First-principles data

Task: estimate the DFT-HSE06 result for Au<sub>2</sub>Cs<sub>2</sub>Se<sub>4</sub>Th in C2/m.
Answer: effective mass of electrons 0.51 m₀

Task: estimate the DFT-HSE06 result for Nb<sub>4</sub>Ru in Fmmm.
Answer: computed energy gap 0.00 eV